First-principles data

| Formula | Symmetry | Case | experiment | Theory | Remark | Electron affinity [eV] |
|---|---|---|---|---|---|---|
| Sn3PbS2Se2 | - | sheet | - | DFT (LDA) | doubtful | 3.68 |
| hexagonal gallium monotelluride | - | freestanding sheet, 1 layer | - | r2SCAN+D3(BJ) | - | 3.68 |
| Hg5SeTe4 | Cm | (010) facet, 9.1 Å film | - | PBE+D3(BJ) | - | 3.95 |
| boron nitride | P-6m2 | freestanding sheet, 2 layers | BN (cubic, F-43m): electron affinity -0.3 eV | DFT (LDA) | doubtful | 1.83 |
| hafnium titanate | C2/m | (001) facet, 12.9 Å film | - | DFT-HSE06 | - | 2.96 |
| Cd2HgF6 | Immm | (100) facet, 5.8 Å film | - | DFT-PBEsol | - | 5.18 |
| BiSbTe3 | - | In substitutional on Bi in a sheet, 1 in 4 | - | HSE06@PBE | doubtful | 4.45 |
| silver bismuth sulphide | R-3m | (11-20) facet, 8.0 Å film | - | HSE06@PBE | - | 3.70 |
| GaAlO3 | Pmn2_1 | (100) facet, 9.2 Å film | - | PBE+D3(BJ) | doubtful: the cells may differ in a second way, such as a distortion that only some of them made, so their differences needn't come from the stated change | 4.30 |
| In2TeSe | R3m | freestanding sheet, 1 layer | - | HSE06@PBE | doubtful | 3.91 |
| Si2CGe | P3m1 | (11-20) surface, 3.4 Å film | - | DFT-PBEsol | - | 4.29 |
| HfSSe | - | freestanding sheet | - | DFT-r2SCAN | - | 4.96 |